Calculated properties

Within OFR2, a neutral As vacancy (site 1 of 3) in Ca2Pt3CuAs4 (P-4m2) (30-atom cell, from the pure elements) (remark: doubtful: it includes the strain energy of another functional's geometry) is found to have a formation energy of 0.85 eV.